Task: estimate the r2SCAN+rVV10//rev-vdW-DF2 result for the reaction Ru(cyclo[C(C(CH3)2)CHCHC(CH3)CHCH])(tmm)* → Ru(tmm)* + cyclo[C(C(CH3)2)CHCHC(CH3)CHCH]* on Ru(0001) (tmm: trimethylenemethane) (remark: the same calculation in rev-vdW-DF2 missed its lab check).
Answer: activation barrier from the adsorbed reactant 0.84 eV

Task: estimate the r2SCAN+rVV10//rev-vdW-DF2 result for the splitting of surface-bound CH3C(O)2CHC(CH3)O into surface-bound acac and one O adatom on the (111) face of molybdenum (acac: acetylacetonate) (remark: the same calculation in rev-vdW-DF2 missed its lab check).
Answer: activation barrier from the adsorbed reactant 0.41 eV